Calculated properties

Crystal & Symmetry & Case & Functional & Remark & Specific surface energy [J m-2] \\
\hline
Ga1 Ni1 Y1 & Pnma & (010) surface, 6.4 Å thick film & SevenNet-0 (machine-learned potential) & - & 1.1 \\
Al2 Ca3 Si2 & Immm & (100) surface, 10.2 Å thick film & optPBE-vdW & doubtful: it includes the strain energy of another functional's geometry & 1.2 \\
Ag3 La1 Sb2 & P-3m1 & (10-10) surface, 8.0 Å thick film & PET-OMat-S (machine-learned potential) & - & 0.7 \\
Nb1 P1 Ru1 & Pnma & (010) surface, 7.4 Å thick film & WC & doubtful: it includes the strain energy of another functional's geometry & 3.0 \\
Al4 Cu2 Fe1 & R-3m & (0001) surface, 19.7 Å thick film & PBEsol+SOC & - & 1.6 \\
AlSb & Cm & (010) surface, 8.0 Å film & HSE & doubtful: it includes the strain energy of another functional's geometry & 0.1 \\
α-neptunium & - & (001) surface, 5.9 Å thick film & PET-OMat-S (machine-learned potential) & - & 2.0 \\
Cs2 H6 Mn1 Na1 & P-3m1 & (11-20) surface, 12.4 Å thick film & r²SCAN & - & 0.3 \\
Li3NbO4 (trilithium niobate) & Pmn21 & (010) surface, 11.2 Å thick film & HSE & - & 0.4 \\
As1 Ca1 Pt1 & P-6m2 & (11-20) surface, 4.2 Å thick film & r²SCAN & - & 0.9 \\
F6 Ga1 Li1 Tl2 & P-3m1 & (11-20) surface, 8.8 Å thick film & DFT-LDA & doubtful: it includes the strain energy of another functional's geometry & 0.2 \\
Au1 Ti1 Zn2 & F-43m & (110) surface, 8.8 Å thick film & rev-vdW-DF2 & doubtful: it includes the strain energy of another functional's geometry & 1.4 \\